4-formula-unit SrTiO3 perovskite supercell with 1 La substituted for Sr and 1 Al for Ti, lowest arrangement found, (001) film at -2% biaxial strain, space group P2 by r2SCAN+rVV10 (remark: not checked against measurements; for one orientation of the dopants) -> average Sr bond length 2.681 Å, length of the shortest bond to any strontium atom 2.568 Å, CN_eff(Sr) 11.0, maximum Sr displacement from the ideal position 0.09 Å, average La bond length 2.640 Å, length of the shortest bond to any lanthanum atom 2.525 Å
perovskite SrTiO3 with 4 Ba for Sr in 8 formula units, one quasi-random cell, stress-free, space group Cc by r2SCAN+rVV10 (remark: not checked against measurements) -> average Sr bond length 2.763 Å, length of the shortest bond to any strontium atom 2.681 Å, CN_eff(Sr) 11.8, maximum Sr displacement from the ideal position 0.11 Å, average Ba bond length 2.814 Å, length of the shortest bond to any barium atom 2.742 Å
perovskite SrHfO3, (111) film at -2% biaxial strain, space group P21/c by r2SCAN+rVV10 (remark: not checked against measurements) -> average Sr bond length 2.643 Å, length of the shortest bond to any strontium atom 2.475 Å, CN_eff(Sr) 7.9, maximum Sr displacement from the ideal position 0.19 Å, average Hf bond length 2.066 Å, length of the shortest bond to any hafnium atom 2.059 Å